First-principles data

GeSiH2 in P213 / HSE06 / theoretical minimum direct band gap: 3.76 eV
silver bismuth sulphide (AgBiS₂) in I4₁/amd / PBE / magnetic moment per atom: 0.0 μ_B/atom
Cs₄CoNiP₄ in C2/m / r2SCAN+rVV10 / enthalpy of formation: -0.5 eV per atom
Gd₂Al₇ in Imma / r2SCAN / enthalpy of formation: -0.4 eV per atom